{"formula": "fully oxygen-covered TiN(111), with the O adatoms extending the N sublattice and a third of them carrying H", "case": "Hf atom (bonded to 4 O, and to O of the surface) of intact adsorbed Hf(OMe)4, adsorbed at an areal density of 1.08/nm²", "xc": "PBEsol ΔSCF on r2SCAN+rVV10 geometries", "remark": "not checked against measurements; an idealized termination; the hole is probably overscreened in this small cell; less sure for a transition metal in a compound", "core-level Hf 4f7/2 binding-energy shift (relative to Hf bonded to 4 O in gaseous Hf(OMe)4, after adding the adsorbate-free surface's work function) [eV]": -1.03}
{"formula": "CH3NC(CH2)NCH3(a) → CH3NC(CH2)NCH2(a) + H(a) on the Ru(10-11) facet", "xc": "harmonic transition-state theory on RPBE//rev-vdW-DF2", "log10 of the forward rate constant in s⁻¹ (200 °C)": 6.5, "log10 of the forward rate constant in s⁻¹ (300 °C)": 7.6, "log10 of the forward rate constant in s⁻¹ (400 °C)": 8.4, "log10 of the backward rate constant in s⁻¹ (300 °C, per site at unit coverages)": 5.6}